Computed values

According to r2SCAN+rVV10, a Cl atom (in Cl3Si; bonded to Si; one of 2 alike) of reacted SiCl4 (split into Cl3Si (on Cu) and Cl (on Cu)) on bare Cu(111) surface (surface coverage 1.14 nm⁻²) (remark: other products may be lower) has a bond length Cl-Si of 2.07 Å and a height above the adsorbate-free surface's top heavy atom of 3.3 Å.
At the transition-state theory on HSE06-D3(BJ)//r2SCAN+rVV10 level, the reaction O-H* + HfI4 → O-HfI3* + HI on hydroxylated monoclinic ZrO2(-111), with 4.5 bridging OH per nm² (1.33 nm² cell, gas at 10 Pa) (remark: r2SCAN+rVV10 missed its lab check on sticking probabilities; a lower path may exist; other bonds change too) shows a log10 of the reverse rate constant in s⁻¹ (250 °C) of 11.7 and a log10 of the reaction probability per collision (250 °C) of 0.0.
At the PBEsol level, H at the asymmetric 70° grain boundary (10 -6 -4 1)/(8 -6 -2 -9) in hcp Ru (lowest arrangement found, 1.99 solute atoms per nm²) (remark: not checked against measurements) shows a segregation energy from its most stable site in bulk Ru (negative if bound) (mean per solute atom) of -0.38 eV.
At the rev-vdW-DF2 level, the reaction SiClCH3* → CH3* + SiCl* on Ni(111) (remark: this method missed its lab check) shows an activation barrier from the adsorbed reactant of 0.81 eV.
According to DD-PBE0, H at an interstitial site in amorphous In-Ga-Zn oxide (In:Ga:Zn = 2:1:2 at. ratio) (number of atoms: 161, sample index: 6) (remark: a learned potential made the glass; not checked against measurements) has a transition level below conduction band (+1/-1, between each charge's most stable site, counting only the hydride at -1) of -0.69 eV and a transition level below conduction band (+1/-1, between each charge's most stable site) of -0.13 eV.
According to HSE06 on r2SCAN geometries, SnO2 (P42/mnm) at a substitutional Ta doping level of 8.6×10²⁰/cm³ (3.12% of Sn positions) (periodic neutral impurities, r2SCAN lattice of the undoped host, spin-orbit coupling neglected) (remark: this method missed its lab check) has an optical effective mass of the electrons of 0.364 m_e and a unscreened plasma energy of 1.81 eV.
At the r2SCAN level, hydrogen interstitial near the heterointerface of an amorphous HfO2 film on amorphous InGa3Zn2O8 (distance to interface 1 = 6.3 Å, in a-InGa3Zn2O8, CN(O) = 1 at q = +1, CN(Ga) = 1 and CN(Zn) = 1 at q = -1) (remark: one site in one model; one charge is only metastable; includes a wider rearrangement of the stack; not converged with the cell's size; the same calculation in HSE06 missed its lab check) shows a transition level above valence band of amorphous InGa3Zn2O8 (+1/-1) of 2.76 eV.
According to a collision-limit estimate on ωB97M-V//PBE0-D3(BJ), the gas-phase reaction [Ti(OiPr)4]2 → 2 Ti(OiPr)4 (remark: not checked against measurements) has a log10 of an upper bound on the high-pressure rate constant in s⁻¹ (200 °C) of 11.5.
According to optB88-vdW//rev-vdW-DF2, an adlayer of PF3 on Co/Si-terminated CoSi2(110) (1.21 nm² cell) (remark: not checked against measurements) has a mean adsorption energy per adsorbate (negative if bound) (0.8 per nm²) of -1.47 eV, a mean adsorption energy per adsorbate (negative if bound) (1.6 per nm²) of -1.48 eV, a mean adsorption energy per adsorbate (negative if bound) (2.5 per nm²) of -1.49 eV, a mean adsorption energy per adsorbate (negative if bound) (3.3 per nm²) of -1.51 eV, a mean adsorption energy per adsorbate (negative if bound) (4.1 per nm²) of -1.39 eV and a mean adsorption energy per adsorbate (negative if bound) (4.9 per nm²) of -1.31 eV.
According to PBEsol, GaN (wurtzite), In content 33.3% of cation sites ((0001) layer biaxially strained by +3%, one Ga32In16N48 quasirandom cell, no configurational averaging) (remark: not checked against measurements) has a longitudinal sound speed along c at open circuit of 6.63 km/s.
According to r2SCAN, S in place of Ni at the NiAl(110) / TaN(0001) (WC-type, Ta-terminated) coincidence interface (interfacial solute density of one atom per 1.51 nm², 13:20 surface cells in coincidence at 16.1°, TaN side strained by 1.5% and -0.6%) (remark: not checked against measurements; an idealized interface, with no sites tried inside the TaN) has a segregation energy from a substitutional site in bulk NiAl (negative if bound) (most stable site) of -2.19 eV.
At the r2SCAN level, an H atom (neighbours Zn at 1.74 Å (which has 4 O), In at 2.06 Å (5 O); nearest O at 2.33 and 2.42 Å) with the most spin in its sphere at interstitial H (charge 0; as H on metal; nearest metals Zn at 1.7 Å, In at 2.1 Å, Ga at 2.7 Å, Zn at 2.8 Å and Ga at 3.0 Å) in a-InGaZnO4 (cooling rate 270 K/ps) (remark: a learned potential made the glass; the structure isn't a minimum in HSE06; this form is never the stable one in HSE06) shows an isotropic ¹H hyperfine coupling of 718 MHz, a principal ¹H hyperfine value (smallest in size) of 715 MHz, a principal ¹H hyperfine value (middle in size) of 717 MHz and a principal ¹H hyperfine value (largest in size) of 722 MHz.
At the rev-vdW-DF2 on r2SCAN+rVV10 geometries level, single Mn adatom on a free-standing pristine GaSe monolayer (remark: not checked against measurements) shows a barrier to pass through the sheet from its deepest site of 1.20 eV.
According to ωB97X-D3(BJ), the gas-phase abstraction pathway from SiH2I2 + CH3 to SiHI2 + CH4 has a reaction entropy at 298 K and 1 bar of 0.1 J/(mol K) and a zero-point contribution to the reaction enthalpy of 15.6 kJ/mol.
According to optB88-vdW//rev-vdW-DF2, SiClF2(a) → SiF2(a) + Cl(a) on the Si-terminated (10-12) face of NbSi2 (remark: the same calculation in rev-vdW-DF2 missed its lab check) has an activation barrier from the adsorbed reactant of 0.18 eV.
At the HSE06+D3(BJ)//r2SCAN+rVV10 level, Ir_4 on fully CH3-terminated Si(111) (one CH3 on each top Si atom) (unreacted adsorbed state) (remark: the same calculation in r2SCAN+rVV10 missed its lab check; the program warned about an electronic state) shows an energy of the heaped or upright form less the flat-lying form of -0.65 eV.
At the scalar-relativistic PBE0 level, an isolated system of one neutral bromine atom and one neutral iridium atom (b = 0 trajectory on the lowest electronic state found, as a function of relative translational energy) (remark: not checked against measurements; lacks spin-orbit coupling, which matters here) shows a distance of closest approach (at 1 eV) of 1.798 Å, a distance of closest approach (at 3 eV) of 1.730 Å, a distance of closest approach (at 10 eV) of 1.592 Å, a distance of closest approach (at 30 eV) of 1.404 Å and a distance of closest approach (at 100 eV) of 1.160 Å.
At the transition-state theory on r2SCAN+rVV10 level, the reaction H* + H* → H2(g) (recombinative desorption) at neighbouring atoms of two dimers in one row (Si-H and Si-H) on hydrogen-passivated silicon (001) 2×1 surface with one buried P atom just under the reaction site (surface cell area 2.36 nm²) (remark: this method missed its lab check on barriers) shows a log10 of the rate constant of crossing the barrier in s⁻¹ (400 °C) of 1.5, a log10 of the rate constant of crossing the barrier in s⁻¹ (600 °C) of 4.3, a log10 of the rate constant of crossing the barrier in s⁻¹ (800 °C) of 6.0 and a log10 of the rate constant of crossing the barrier in s⁻¹ (1000 °C) of 7.2.
According to ωB97M-V/C-PCM//B3LYP-D4, the aqueous oxidation of the Ge-Si bond of Ge(SiH3)(OH)2-SiH3 (a cluster model of SiGe) by H2O2 with NH3 (3 further explicit waters, etchant at 1 mol/L, its parts already together, multistep oxidation) (remark: this method missed its lab check; the change with temperature is unreliable; ωB97M-V's barriers for Ge and SiGe are far above those from measured etch rates) has a log10 of the Eyring rate per bond in s⁻¹ (80 °C, 1 mol/L of preassociated etchant) of 1.4.
At the HSE06-D3(BJ)//r2SCAN+rVV10 level, the etch step (*O)Si(OH)3 + HCOOH(g) → *OH + Si(OCHO)(OH)3(g) (HCOOH breaking the last Si-O back bond; once the site has reacted with 2 H2O) on amorphous SiO2 with 4.1 OH per nm² (at the Si that starts bonded to O at 1.61, O at 1.61, O at 1.63 and O at 1.65 Å, whose 1.63 Å bond breaks, 1.45 nm² cell) (remark: one patch of a glass that a learned potential made; one site of one small amorphous model; the surface is metastable, as it has a lower form) shows a lowest unoccupied level of the slab (after the step, with any gaseous product gone, relative to vacuum) of -1.41 eV.
According to LDA + Landauer transport, the bcc W(110) / L10 TiAl(101) junction (ordered bottom → top, 12:6 lateral supercell, strained ≤2.4%, close-packed directions in parallel) (remark: the same calculation in r2SCAN missed its lab check on sharp joins of pure metals; an idealized interface; its magnetic state is unsure) has a specific resistance of one spin channel alone (spin up) of 3.15 fΩ m² and a specific resistance of one spin channel alone (spin down) of 3.15 fΩ m².
At the RPBE//rev-vdW-DF2 level, the reaction Ir(CH3C(O)CC(CH3)O)(CO)2* → Ir(CO)2* + CH3C(O)CC(CH3)O* on Ir(111) shows an activation barrier from the adsorbed reactant of 0.17 eV.
According to ωB97M-V//ωB97X-D3(BJ), gaseous MoBr(CO)4⁺ (singlet, cation of: bromotetracarbonylmolybdenum) (remark: a ground state's spin is unsure) has an electronic energy of the triplet relative to the singlet of 0.00 eV.
According to transition-state theory on r2SCAN+rVV10, the reaction Si-CH3 + H2S → Si-SH + CH4 of one molecule with one Si-CH3 bond in Si27C18O45H54 supercell representing low-k OSG (SiCOH) with 2 terminal methyls per 3 Si (scission of one 1.84 Å bond chosen for its low-lying transition state, with 3 O and 1 C around the attacked silicon and 3 H and 1 Si around the leaving carbon, whose other bonds lie 109°, 112° and 112° from it) (remark: not checked against measurements; the glass is a bond-switching model; no tunnelling or back reaction) has a log10 of the prefactor in s⁻¹ (including the zero-point term, 25 °C) of 12.6, a log10 of the rate constant in s⁻¹ (once the molecule is beside the bond, 400 °C) of -5.0, a log10 of the rate per bond in s⁻¹ (in equilibrium with the gas at 1 bar, 400 °C) of -10.3, a log10 of the prefactor in s⁻¹ (including the zero-point term, 400 °C) of 12.0, a log10 of the rate constant in s⁻¹ (once the molecule is beside the bond, 900 °C) of 2.1 and a log10 of the rate per bond in s⁻¹ (in equilibrium with the gas at 1 bar, 900 °C) of -3.5.
At the PBEsol on r2SCAN+rVV10 geometries level, a free-standing (112) film of 8 cation layers cut from tetragonal (P42/nmc) Hf0.5Zr0.5O2 (indexed on a 3.6 × 3.6 × 5.2 Å cell, Hf and Zr in alternate planes, with 2 × (O replaced by 2 F) on each face per 37 Å² cell) (remark: not checked against measurements; rough, as the bare film leaves this phase) shows an energy change from the bare film (per O replaced by 2 F, taking up HF and giving off H2O, negative if favorable) of -2.250 eV.
According to optB86b-vdW, a bilayer of α-In2Se3-type In2S3 (fourfold side down) in AbBcA CaAbC stacking (stacking order: bottom → top, anions: uppercase) (remark: not checked against measurements; rough, as the gap is nearly or fully closed; a layer's own planes slip at some shifts, so it may keep its form only by symmetry) has an electrostatic potential step (vacuum above minus below) of -2596.4 mV, an interlayer shear mode of rigid layers of 14.0 cm-1 and an interlayer breathing mode of rigid layers of 26.1 cm-1.
At the PBE0-D3(BJ) level, gaseous V(OEt)4 shows a shortest V-O distance (centre to ligand) of 1.763 Å, a longest V-O distance (centre to ligand) of 1.778 Å, an intrinsic atomic orbital charge on the central V of 1.50 e and a Bader charge on the central V of 2.16 e.
At the r2SCAN + harmonic transition-state theory level, an O vacancy in the near-interface region of crystalline monoclinic HfO2(001) on amorphous SiO2 (0.8 Å into the monoclinic HfO2 from interface 2, total charge +1, reaction: H in the O vacancy → the vacancy + H on a nearby anion) (remark: one path at one site in one model; only H's modes are counted; no tunnelling; not checked against measurements) shows a kinetic isotope effect on the forward rate, hydrogen over deuterium (at 125 °C) of 1.9, a kinetic isotope effect on the forward rate, hydrogen over deuterium (at 400 °C) of 1.6, a kinetic isotope effect on the reverse rate, hydrogen over deuterium (at 125 °C) of 4.8 and a kinetic isotope effect on the reverse rate, hydrogen over deuterium (at 400 °C) of 2.7.
According to r2SCAN, ZrO2:Fe (12.5 cat%) in the monoclinic P21/c phase with compensating V_O on 3.12% of sites (unstressed, disorder represented by a single Zr28Fe4O62 quasirandom cell) has a mean static permittivity (at fixed strain) of 21.5, a lowest principal static permittivity (at fixed strain) of 18.0, a middle principal static permittivity (at fixed strain) of 22.5 and a highest principal static permittivity (at fixed strain) of 23.9.
At the r2SCAN on r2SCAN+rVV10 geometries level, the reaction Si-N + HF → Si-F + H-N of one molecule with one Si-N bond in amorphous SiOCN (hydrogen content 11 at.%, cell composition Si40O40N18C10H14) (one site chosen for a low TS energy: bond length 1.73 Å, Si under attack bound to 3 O and 1 N, departing N bound to 1 H and 2 Si at 116° and 116° from the bond) (remark: the same calculation in r2SCAN+rVV10 missed its lab check on reaction energies; the glass is a bond-switching model) shows a reaction energy (from the free gas and the empty glass, negative if favourable) of -0.47 eV.
At the dielectric-dependent range-separated hybrid r2SCAN level, an adatom of Hf on free-standing monolayer 2H-WS2 (remark: such values missed their lab check) shows a transition level above valence band (+2/+1) of 0.17 eV, a transition level below conduction band (+2/+1) of 2.76 eV and a transition level relative to the vacuum level (+2/+1) of -6.26 eV.
At the r2SCAN level, the Σ13 (510)[001] symmetric tilt grain boundary in fluorite NiSi2 (remark: a lower structure may exist) shows a shortest Ni-Ni distance of 2.40 Å, a shortest Ni-Si distance of 2.22 Å and a shortest Si-Si distance of 2.29 Å.